## platinum digermanide in #225, dilute P impurity
r2SCAN meta-GGA results
enthalpy of dissolution per P atom: 0.43 eV
enthalpy of solution of P at saturation: 1.11 eV
change in crystal volume on incorporating a single phosphorus impurity: -1.9 Å3
enthalpy of solution at saturation relative to that from the pure element: 0.68 eV